DFT results

Formula & Case & Theory & Remark & Activation barrier relative to the adsorbed state [eV] & E$_{TS}$ relative to separated reactants [eV] & E$_b$,rev referenced to the adsorbed products [eV] & Overall energy barrier including desorption (largest rise from any state to a later one) [eV] \\
\hline
α-cristobalite SiO2(101) with 4.9 single silanols per nm² & reaction O-H* + W(NtBu)2(NMe2)2 → O-W(NtBu)2(NMe2)* + HNMe2 (first ligand exchange), 1.63 nm² cell & HSE06-D3(BJ)//r2SCAN+rVV10 & r2SCAN+rVV10 missed its lab check on barriers & 0.17 & -1.07 & 0.65 & 0.45 \\